Calculated properties

Crystal & Theory & Remark & Result \\
\hline
LaNi$_{3}$ on top of ZnO(0001) & r2SCAN meta-GGA & - & interface energy -3.24 J m-2 \\
SrGeTeO$_{6}$(11$\bar{2}$0) grown on monoclinic Al$_{2}$O$_{3}$(100) & r²SCAN+rVV10 & - & ideal work of separation (W$_{sep}$) 1.53 J m-2; d$_{min}$ (film–substrate) 1.81 Å; interface dipole (ID) 0.36 eV \\
β-silicon nitride-type Si$_{3}$N$_{4}$(10$\bar{1}$0) with a RuAl(110) overlayer & r²SCAN+rVV10 with HSE06 band edges & - & electron barrier height 3.48 eV \\
junction between CaZrO$_{3}$ and Ba$_{0.5}$Sr$_{0.5}$TiO$_{3}$, (001) orientation, at the in-plane lattice constant of CaZrO$_{3}$ & a dielectric-dependent hybrid + spin-orbit coupling & - & VBO (CaZrO$_{3}$ − Ba$_{0.5}$Sr$_{0.5}$TiO$_{3}$) -0.822 eV; computed band gap of CaZrO$_{3}$ 6.155 eV; computed band gap of Ba$_{0.5}$Sr$_{0.5}$TiO$_{3}$ 3.195 eV \\
Co$_{2}$Si(101) grown on AlInAs$_{2}$(100) [zincblende (110)] & r²SCAN+rVV10 & this method failed a lab check: work of separation & ideal work of separation (W$_{sep}$) 2.53 J m-2 \\
AgLaOS(001) on top of RbI(100) & r²SCAN+rVV10 with HSE06 band edges & - & VBO (AgLaOS − RbI) 0.84 eV; CBO (AgLaOS − RbI) -1.37 eV \\
crystalline TaTiN$_{2}$/HfO$_{2}$ interface & r2SCAN meta-GGA & a learned potential made the glass; this method failed its lab check & effective workfunction Φ$_{eff}$ 3.660 eV \\
PdSb$_{2}$(110) grown on NiSb(10$\bar{1}$0) & r²SCAN+rVV10 & - & ideal work of separation (W$_{sep}$) 1.46 J m-2; d$_{min}$ (film–substrate) 2.50 Å; contact potential difference -0.01 eV \\
P21/c TaON(100) on Pca21 HfO2(100) & r²SCAN+rVV10 with HSE06 band edges & - & VBO (TaON − HfO$_{2}$) 1.31 eV; CBO (TaON − HfO$_{2}$) -1.66 eV \\
junction between GaN and In$_{0.0625}$Al$_{0.5}$Ga$_{0.4375}$N, (0001) orientation, at the in-plane lattice constant of GaN & HSE06 + spin-orbit coupling & - & CBO (In$_{0.0625}$Al$_{0.5}$Ga$_{0.4375}$N − GaN) 0.356 eV; computed band gap of GaN 3.223 eV; computed band gap of In$_{0.0625}$Al$_{0.5}$Ga$_{0.4375}$N 3.799 eV \\
AuIn$_{2}$ on top of GaN(10$\bar{1}$0) & r2SCAN meta-GGA & - & interface energy 1.53 J m-2 \\
TaV on amorphous SiO2 & r²SCAN with HSE06 band edges & a learned potential made the glass; doubtful & hole barrier height 5.081 eV \\
GaTe(20$\bar{1}$) covered by ZrH$_{2}$(101) & r²SCAN+rVV10 with HSE06 band edges & this method failed a lab check: a barrier's change between two metals on one substrate & electron barrier height 0.41 eV; hole barrier height 1.24 eV \\
monolayer SnS$_{2}$ stacked on monolayer BiOI & r²SCAN+rVV10 with HSE06 band edges & - & CBO (SnS$_{2}$ − BiOI) -0.137 eV \\
Cmcm Zr3AlN(021) on Pnna GeAsSe(001) & r²SCAN+rVV10 with HSE06 band edges & this method failed a lab check: a barrier's change between two metals on one substrate & electron barrier height 1.21 eV; hole barrier height 1.07 eV \\
SrO(001) with a CuZn(110) overlayer & r²SCAN+rVV10 & this method failed a lab check: a work of adhesion's change between two substrates & separation work 0.81 J m-2; effective work of adhesion min(W$_{sep}$, 2γ_metal) 0.81 J m-2; wetting angle 120 degrees \\